Calculated properties

C14H16S4 (#2) by HSE06 => calculated smallest direct gap 3.08 eV, calculated E_gap with SO coupling 3.08 eV